We ran DFT-r2SCAN on AgZnTe₂ (I-42d) (uniaxial strain ∥ [110]: +1.5%) and found that its density of states within about 0.2 eV of the Fermi level is 0.645 states/eV per atom, its energy relative to the unstrained cell is 0.488 meV/atom and its uniaxial stress, positive in tension is 0.476 GPa.